* CsTlO2 (R3m): SOGGA (remark: without LO-TO splitting) top optical phonon 402 cm-1
* AgCuZn4 (P4/mmm): r²SCAN (remark: without LO-TO splitting) top optical phonon 216 cm-1
* SrLaAg2P2 (P-3m1): GGA-PBEsol (remark: without LO-TO splitting) top optical phonon 276 cm-1
* GaAl2P3 (P3m1), P = 1.5 GPa: r²SCAN (remark: without LO-TO splitting) top optical phonon 461 cm-1
* In3AlPAs3 (R3m), -3% uniaxial strain along [1-100]: GGA-PBEsol (remark: without LO-TO splitting) top optical phonon 358 cm-1
* Au4Zn2Al (I4/mmm): MACE-MPA-0 (machine-learned potential) (remark: without LO-TO splitting) top optical phonon 220 cm-1
* AgCuZnSnTe4 (I-4): GGA-PBEsol (remark: without LO-TO splitting) top optical phonon 188 cm-1
* In2CuAu (Amm2): r²SCAN (remark: without LO-TO splitting) top optical phonon 141 cm-1
* Ca3AlN (Pm-3m), on the lattice of Ca3GaN: GGA-PBEsol (remark: without LO-TO splitting) top optical phonon 297 cm-1
* In5AlN3As3 (P3m1): GGA-PBEsol (remark: without LO-TO splitting) top optical phonon 524 cm-1
* MgCa2F6 (P-31m), +1.5% uniaxial strain parallel to [0001]: GGA-PBEsol (remark: without LO-TO splitting) top optical phonon 424 cm-1
* CsAg2I3 (Immm): r²SCAN (remark: without LO-TO splitting) top optical phonon 118 cm-1